[GGA-PBEsol] Ga2AlInO6 (gallium aluminum indium oxide) [Pm, no. 6], 2 + 2 superlattice: conduction-band effective mass = 0.27 m_e
[PET-OMat-S+D3(BJ) (machine-learned potential)] In2IBr [C2/m, no. 12], 2 + 2 superlattice: shear modulus (VRH average) = 7.97 GPa, VRH-averaged elastic modulus E = 20.84 GPa, ν_VRH = 0.307, polycrystalline longitudinal sound velocity = 2.309 km s⁻¹, isotropic aggregate V_S = 1.217 km s⁻¹, θ_D from the mean sound velocity = 125.5 K